Simulation summary

Compound, Space group, System, measured, Functional, Remark, Result
Ti3Co4Al5, Pm, "Hf-on-Ti substitution (site 3 of 3), 1 in 6", -, PBEsol, -, density of states N(E) averaged over approximately E_F ± 0.4 eV 0.758 states/eV per atom
reidite (ZrSiO4), -, "neutral missing O atom, 24-atom cell, from the pure elements", -, SevenNet-l3i5+D3(BJ) (machine-learned potential), -, energy of formation 5.97 eV
MgGeN2(11-20) surface, P3m1, 8.1 Å film, -, PBE, -, surface energy 1.08 J/m2
ScAlN2(11-20) surface, R3m, 11.5 Å film, -, r2SCAN, -, surface energy 1.49 J/m2
GaAlN2(11-20) surface, P3m1, 9.4 Å film, -, PBE+D3(BJ), -, E_vac − E_CBM 3.41 eV
Cs2PtBr6, -, "film with its surfaces parallel to the (110) planes, about 8 Å thick (on the ordered crystal's own axes)", -, PW91, -, E_vac − E_CBM 4.75 eV
LiTaO3, R-3c, -, "LiTaO3 (hexagonal, R3c): formation enthalpy = -1419.2 kJ/mol, or -2.9418 eV/atom (298 K)", PBEsol, -, formation enthalpy -2.78 eV per atom
InGaS2, P6_3mc, "two-dimensional crystal, 2 layers", -, PBE+D3(BJ), doubtful, E_vac − E_CBM 4.26 eV
HfTiTaN3, P3m1, -, -, LDA, -, formation enthalpy -1.84 eV per atom
RuAl, R-3m, under -1.5% of biaxial strain in the (111) plane, -, PBEsol, -, density of states N(E) averaged over approximately E_F ± 0.4 eV 0.712 states/eV per atom
Ca2N(11-20) surface, R-3m, 3.6 Å film, -, r2SCAN+rVV10, -, density of states N(E) averaged over approximately E_F ± 0.2 eV 0.399 states/eV per atom
P-AuBr, -, "two-dimensional crystal, 2 layers", -, r2SCAN+D3(BJ), doubtful, avg. NN distance r_NN 2.478 angstrom; distance between the outermost atomic planes 10.31 angstrom